We ran DFT (r2SCAN) on ScHf₃ [No. 194] and found that its average Bader volume per Sc atom is 12.6 Å3 and its average Bader volume per Hf atom is 26.0 Å3.
When Ti₂RhZn [No. 123] is calculated with DFT (r2SCAN), the average Bader volume per Ti atom is 10.6 Å3, the average Bader volume per Rh atom is 21.0 Å3 and the average Bader volume per Zn atom is 17.8 Å3.